Computed values

formula; symmetry; system; theory; result
MnFe2CoNi; Fmm2; +2% uniaxial strain along [010], other dimensions held; HSE06; "density of states within about 0.2 eV of the Fermi level 0.360 states/eV per atom; spin polarisation near the Fermi level -41.86 %; largest spin moment on one atom 3.555 μB"
Ni2AgCu2Al5; C2/m; -2.4% biaxial strain in the (010) plane; r2SCAN; volume 13.5 Å³/atom